r2SCAN+rVV10 predicts that a B adatom on Rh(100) (remark: the saddle lies beneath the surface; the program warned about an electronic state) has a nearest-neighbor Rh distance at the saddle point of the minimum-barrier hop of 1.90 Å, an adatom z coordinate at the saddle point of the easiest hop, with the clean surface's topmost atom at z = 0 of -0.37 Å, a Bader charge at the saddle point of the lowest-barrier hop of 0.38 e and a magnitude of the adatom's Hirshfeld magnetic moment (spin only) at the easiest hop's transition state of 0.00 μB.